r2SCAN+rVV10 gives Sc2TiSnO6 in R-3 a calculated band gap Eg of 2.14 eV. derived from the RPA on the spins' coupling (on r2SCAN+U's orbitals) predicts that Ni₂Fe₂O₉Se₂ in P321 has an energy gain of the best antiparallel spin arrangement over parallel alignment in the random phase approximation of 132 meV per magnetic atom. DFT-r2SCAN gives K3Fe2GaO6 in P21 a net magnetization of 0.00 Bohr magnetons per atom. r2SCAN+U gives NiFe₂O₄ (diiron nickel tetraoxide) in C2/m a bulk elastic modulus of 194 GPa. In the lab, NiFe2O4 (Fd-3m) shows a bulk modulus of 187.7 GPa (polycrystal, 298 K, adiabatic). r2SCAN+rVV10 gives RuFeCo₂S₅ in I-4 a V/N of 15.6 Å^3/atom. r2SCAN+rVV10 predicts that YbSiBr₆ in P-3 has a crystallographic density Dx of 3.96 g/cm3, a decomposition energy (negative if stable) of 15 meV/atom, an E_coh per atom of 3.38 eV per atom and a DOS at EF of 0.61 per eV per atom. DFT-r2SCAN predicts that Li₃S₂ in R-3 has a V/N of 16.9 Å^3/atom. r2SCAN+rVV10 predicts that MgLi₂As₂ in Cmc2₁ has a net magnetization of 0.00 Bohr magnetons per atom.